Formula, Space group, Functional, Remark, Result
Zn5Ga2Al12, Immm, r2SCAN, -, occupation n_3d per Zn atom 9.9; centre of gravity of the occupied Zn 3d states with respect to the Fermi energy -7.98 eV; occupation n_4s per Ga atom 1.2; centre of gravity of the occupied Ga 4s states with respect to the Fermi energy -6.10 eV; occupation n_4p per Ga atom 2.2; centre of gravity of the occupied Ga 4p states with respect to the Fermi energy -4.03 eV
Ga2AmSe4, Cccm, r²SCAN+rVV10, -, average electron effective mass 0.33 m0
BaPt2Ga2, P4/nmm, r2SCAN, -, "Drude plasma frequency 4.51 eV; Fermi velocity vF (rms) 5.89 ×10⁵ m/s; ρ0 × λ 14.9 ×10⁻¹⁶ Ω m²; ħω_p,min 2.62 eV; largest intraband plasma frequency 5.20 eV; ρλ along the most favorable axis 11.2 ×10⁻¹⁶ Ω m²"
La2ScMg5, I4/mmm, r2SCAN, -, ratio of absorption cross-section to particle volume for a small sphere suspended in water at wavelengths of 400 to 700 nm 22 μm²/μm³; ratio of absorption cross-section to particle volume for a small sphere suspended in water at wavelengths of 700 to 1350 nm 4.8 μm²/μm³
NbV3Mn4, Pmmm, r2SCAN, -, cell volume per atom 13.8 Å³/atom
Sr3Ga2Ge3, Cmcm, r2SCAN, -, interband part of Im ε(ω) at a photon energy of 0.5 eV 30; interband part of Im ε(ω) at a photon energy of 0.75 eV 21; interband part of Im ε(ω) at a photon energy of 1 eV 17; interband part of Im ε(ω) at a photon energy of 1.25 eV 16; interband part of Im ε(ω) at a photon energy of 1.5 eV 16; interband part of Im ε(ω) at a photon energy of 2 eV 17
Ba3Sc2Ge4O14, C2, r2SCAN, -, me* (27° from [001]) 0.52 m0; me* perpendicular to that axis 0.46 m0
FeSCl7, P21/c, r²SCAN+U+rVV10, -, NN S–Cl separation 2.01 Å; NN Fe–Cl separation 2.20 Å
NaHg2, P6/mmm, r2SCAN, -, reflectivity (450 nm) 52 %; reflectivity (550 nm) 64 %; reflectivity (633 nm) 69 %; reflectivity (650 nm) 70 %
Ba2Pd4ZnGe3, P-4m2, r2SCAN, -, reflectivity (450 nm) 39 %; reflectivity (550 nm) 61 %; reflectivity (633 nm) 61 %; reflectivity (650 nm) 61 %
K3In2I5, C2/m, r²SCAN+rVV10, -, "m*_DOS (electrons) 1.0 m0; NC (300 K) 2.6e+19 cm⁻³; energy offset of the second conduction band from the first 0.58 eV; valence-band hole effective mass 1.2 m0; m*_DOS,h 1.2 m0; VB effective density of states at room temperature 3.3e+19 cm⁻³"
Sc8GaS4, I4/m, r2SCAN, "metallic, and in good metals electrons carry most of the heat", bulk/shear modulus ratio 1.78; vl 6.40 km/s; S-wave velocity VS 3.63 km/s; vm 4.03 km/s; Debye temperature TD 442 K; theoretical minimum κL 1.0 W/m·K
Y6Ag2In, Immm, r2SCAN, -, occupation n_4d per Y atom 2.0; centre of gravity of the occupied Y 4d states with respect to the Fermi energy -1.29 eV; occupation n_4d per Ag atom 9.7; centre of gravity of the occupied Ag 4d states with respect to the Fermi energy -5.47 eV; occupation n_5s per In atom 1.2; centre of gravity of the occupied In 5s states with respect to the Fermi energy -5.73 eV
Pd3Pt12Zn, P4/mmm, r2SCAN, -, logarithmic volume derivative of the magnetic moment 8.29; B 245 GPa
MnSbS2, P2/c, r2SCAN, -, abs(m_spin) on Mn (SOC) 3.57 μ_B
Ca3Mg7Cu4, C2/m, r2SCAN, -, cell volume per atom 21.9 Å³/atom